Compound; Symmetry; Method; Y–Ni nearest-neighbor distance [Å]; Y–Ga nearest-neighbor distance [Å]
Y2NiGa; P4/mmm; DFT-r2SCAN; 2.94; 3.09